Simulation summary

Crystal; Case; Functional; Remark; Result
thermal ALD of MoSi2 on Mo/Si-terminated tetragonal MoSi2(110) from MoF5, then SiH3CH3; doses: 10 Pa for 2 s then 100 Pa for 10 s, with 5 s purges; a mean-field microkinetic model on RPBE//rev-vdW-DF2 (worse than guessing on published processes); "this model missed its lab check; growth from the precursor alone may be false; saturation is unsure, as dense layers rebuild the surface; self-limited growth, with solid C favoured; the amount may depend on the film's assumed reach"; "net Mo growth per cycle (400 °C) 0.48 atoms/nm²; net Si growth per cycle (400 °C) 0.96 atoms/nm²"
three-step thermal ALD of Mo on the Mo(110) surface with sequential Mo(CH2CHCHCH2)3, O2 and CH3OH exposures; doses: 10 Pa for 2 s then 100 Pa for 10 s then 100 Pa for 10 s, with 5 s purges; a mean-field microkinetic model on rev-vdW-DF2 (worse than guessing on published processes); "this model missed its lab check; the precursor already loosens a ligand as it lands; the model has no sink for the precursor's carbon, so any that stays limits growth; saturation is unsure, as dense layers rebuild the surface; self-limited growth; not yet steady"; net Mo growth per cycle (200 °C) 0.39 atoms/nm²